r²SCAN gives LiMn2Te3 (P6322) an E_f of -0.65 eV per atom. r2SCAN+rVV10 predicts that KAl(CN2)2 (Pnma) has an E_f of -0.63 eV per atom. r²SCAN gives Al14SiTa2Zn3 (P4/mmm) an E_f of -0.03 eV per atom. r²SCAN gives Ba2CdNbO6 (I4/m) an E_f of -2.58 eV per atom. r²SCAN gives S2Sc3Se (Fddd) an E_f of -2.01 eV per atom. HSE gives La2BeGeO6 (Fm-3m) an E_f of -2.79 eV per atom. r2SCAN+U predicts that BaMo2O4 (Pnma) has an E_f of -2.26 eV per atom. r²SCAN predicts that GeIr2Tb2 (C2/c) has an E_f of -0.97 eV per atom. r²SCAN predicts that AlCaNO3Si (Pnma) has an E_f of -2.55 eV per atom. HSE06+D3 predicts that As4BeCdSn2 (I-42m) has an E_f of -0.17 eV per atom. r²SCAN gives AlCuDy (P-62m) an E_f of -0.50 eV per atom. r²SCAN predicts that ScCrS3 (P6322) has an E_f of -1.57 eV per atom. r²SCAN predicts that As2CuNbSi2Zr (P4/nmm) has an E_f of -0.64 eV per atom. r²SCAN predicts that As4Fe2IrNiTaTi3 (P2) has an E_f of -0.70 eV per atom. r²SCAN gives Al2As4MgSi (I-42m) an E_f of -0.52 eV per atom. r²SCAN predicts that AlInMgO8Zn4 (P21/c) has an E_f of -2.13 eV per atom. r²SCAN predicts that Ni3Ge (P63/mmc) has an E_f of -0.22 eV per atom. In experiments on Ni3Ge (Pm-3m), the formation enthalpy is -117 kJ/mol. PBE0 gives BeF5Lu (Pnma) an E_f of -3.87 eV per atom. r2SCAN+U gives CuTaO3 (R-3) an E_f of -2.31 eV per atom. r²SCAN predicts that ScTe3Zr (R3m) has an E_f of -1.18 eV per atom. r2SCAN+D4 gives AgSbTe3 (R-3m) an E_f of -0.04 eV per atom. r²SCAN gives B4GeO8 (C2) an E_f of -2.32 eV per atom. HSE06+D3 gives PtSe2 (platinum(IV) selenide) (R-3m) an E_f of -0.36 eV per atom. r2SCAN+rVV10 predicts that β-diindium triselenide has an E_f of -0.64 eV per atom. Measurements on In2Se3 (phase not stated) find a formation enthalpy of -326.4 kJ/mol (298.15 K). r2SCAN+rVV10 gives CdMg2Sb2 (P42/nmc) an E_f of -0.34 eV per atom. r²SCAN gives BiO3RbSr (P213) an E_f of -1.88 eV per atom. r²SCAN predicts that ScSbO4 (P2/c) has an E_f of -2.56 eV per atom. r²SCAN predicts that IrSbSc (F-43m) has an E_f of -0.97 eV per atom. r²SCAN predicts that HfGeO4 (hafnium germanate) (Cmmm) has an E_f of -2.71 eV per atom. r²SCAN gives O6PbPt2 (Pbcn) an E_f of -0.68 eV per atom. r2SCAN+rVV10 gives SeO2 (selenium(IV) oxide) (P42/mbc) an E_f of -0.75 eV per atom. In the lab, it shows a formation enthalpy of -0.815 eV/atom (298 K). r2SCAN+rVV10 gives Nb2NiTe6 (C2/m) an E_f of -0.42 eV per atom.